Calculated properties

Within GGA-PBEsol, Au2 Pt3 (space group P-3m1, no. 164) ((11-20) biaxial strain, ε = +1%) is found to have a density of electronic states g(E) within roughly 0.2 eV on either side of the Fermi level of 0.957 states/eV per atom, a strain energy per atom of 3.096 meV atom⁻¹ and a mean in-plane stress (negative in compression) of 3.196 GPa.
Cu1 Pb5 Y1 (space group P4/mmm, no. 123) was studied in GGA-PBEsol (remark: without LO-TO splitting), where its highest phonon wavenumber at q = 0 (without LO–TO splitting) equals 122 cm^-1.
Ag1 C1 Co3 (space group Pm-3m, no. 221) was studied in LDA (VWN), where its density of electronic states g(E) within roughly 0.2 eV on either side of the Fermi level equals 1.389 states/eV per atom, its spin polarization P close to the Fermi level equals -76.53 % and its highest spin moment of any atom equals 0.719 μ_B.
Within HSE, Cs1 Rb1 Se1 (space group P4/nmm, no. 129) is found to have a volume of 43.4 Å³ per atom.
Within BEEF-vdW, Ba3 Nb1 O9 Sr1 Ta1 (space group P3m1, no. 156) is found to have a highest phonon frequency at q = 0 for the cell used in the calculation of 802.2 cm^-1.
Cu1 Ir1 V2 (space group P4/mmm, no. 123) was studied in vdW-DF-cx, where its density of electronic states g(E) within roughly 0.2 eV on either side of the Fermi level equals 1.320 states/eV per atom and its average Fermi velocity equals 3.029 10⁵ m/s.
Au1 La1 O1 Se1 (space group P4/nmm, no. 129) was studied in r2SCAN+D3(BJ), where its me* equals 0.24 m_0.
Within SCAN0, Al1 In1 Te3 (space group P21/m, no. 11) is found to have a calculated lowest direct band-gap energy E_dir of 2.040 eV.
ordered Cd0.25Hg0.75Se0.25Te0.75 (space group R3m, no. 160) was studied in optB88-vdW (remark: doubtful: it includes the strain energy of another functional's geometry), where its formation energy from the elements equals -0.16 eV atom⁻¹.
K1 S8 (space group I4/mmm, no. 139) was studied in r²SCAN, where its lowest optical phonon frequency at Γ (imaginary shown as negative) equals -243.2 cm^-1.
Ca1 O2 Se2 W1 (space group I41, no. 80) was studied in PET-OMAD-S (machine-learned potential) (remark: doubtful: the cell and its end members may not have kept one structure), where its excess enthalpy over a mechanical mixture of I41/a CaWO4 and I41/a CaWSe4 equals 155.3 meV atom⁻¹.
Pt6 Sn1 Zr1 (space group Fm-3m, no. 225) was studied in DFT-LDA, where its volume equals 15.7 Å³ per atom.
Within SevenNet-0 (machine-learned potential), InSc2AlSb4 (space group R3m) (remark: without LO-TO splitting) is found to have a highest phonon wavenumber at q = 0 (without LO–TO splitting) of 261 cm^-1.
Within HSE, Ca1 Sc1 Se2 (space group P4/mmm, no. 123) (in the unit cell of CaYSe2) is found to have a density of electronic states g(E) within roughly 0.2 eV on either side of the Fermi level of 0.304 states/eV per atom and an average Fermi velocity of 7.879 10⁵ m/s.
Within r²SCAN, Ag1 La1 O3 (space group Ama2, no. 40) (in the unit cell of LaCuO3) (remark: without LO-TO splitting) is found to have a highest phonon wavenumber at q = 0 (without LO–TO splitting) of 677 cm^-1.
Y3ZrTi2N6 (space group C2/m) was studied in WC, where its density of electronic states g(E) within roughly 0.4 eV on either side of the Fermi level equals 0.321 states/eV per atom.
Hf1 In3 Li2 (space group P4/mmm, no. 123) was studied in r2SCAN+SOC, where its volume equals 19.5 Å³ per atom.
Within optB88-vdW, CuAg2Al (space group I4/mmm) (remark: without LO-TO splitting) is found to have a highest phonon wavenumber at q = 0 (without LO–TO splitting) of 221 cm^-1.
As1 Ga2 In2 N1 P1 Sb1 (space group Pm, no. 6) was studied in PET-OMat-S (machine-learned potential), where its B0 equals 60 GPa.
A15 V3Ga ((001) biaxial strain, ε = +1.5%) was studied in PET-MAD-S 1.6 (machine-learned potential), where its volume equals 13.7 Å³ per atom.
Al1 B2 P3 (space group P3m1, no. 156) (at a pressure of 7.5 GPa) was studied in mTASK, where its density of electronic states g(E) within roughly 0.4 eV on either side of the Fermi level equals 0.079 states/eV per atom.
Pd2 Pt1 S4 Se1 Te1 (space group P1, no. 1) was studied in r2SCAN+D3(BJ), where its volume equals 19.1 Å³ per atom.
Within PET-OMAD-S (machine-learned potential), Pd1 Sc1 Si1 (space group Pnma, no. 62) is found to have a volume of 16.1 Å³ per atom.
Within rVV10, S3 Se1 Ta1 W1 (space group P3m1, no. 156) is found to have a lowest optical phonon frequency at Γ (imaginary shown as negative) of 19.89 cm^-1.
Within r2SCAN+rVV10, Al4 Cu1 Ru1 (space group R-3m, no. 166) is found to have a density of electronic states g(E) within roughly 0.2 eV on either side of the Fermi level of 0.353 states/eV per atom.
Within DD-RSH-CAM, Ga1 In2 S6 Sc1 (space group Pm, no. 6) (in the unit cell of ScGaBi2S6) is found to have a calculated lowest direct band-gap energy E_dir of 3.068 eV.
Within GGA-PBEsol, Rh3CuAl4 (space group P4/mmm) (remark: without LO-TO splitting) is found to have a highest phonon wavenumber at q = 0 (without LO–TO splitting) of 400 cm^-1.
Li1 Se2 Y1 (space group P4/mmm, no. 123) (in the unit cell of LiYS2) was studied in LDA+SOC, where its density of electronic states g(E) within roughly 0.2 eV on either side of the Fermi level equals 0.117 states/eV per atom.
As5 Ga1 P2 Sb6 (space group R3m, no. 160) was studied in GGA-PBEsol, where its formation energy from the elements equals 0.18 eV atom⁻¹.
Within SevenNet-0 (machine-learned potential), Al3 Ga2 Zr1 (space group P-4m2, no. 115) is found to have a formation energy from the elements of -0.29 eV atom⁻¹.
Within r2SCAN+D3(BJ), ordered Ba0.5Ca0.5Y2O4 (space group F-43m, no. 216) is found to have a volume of 16.6 Å³ per atom.
Ga1 In1 Lu3 N5 (space group Imm2, no. 44) was studied in DFT-LDA (remark: doubtful: it includes the strain energy of another functional's geometry), where its formation energy from the elements equals -1.32 eV atom⁻¹.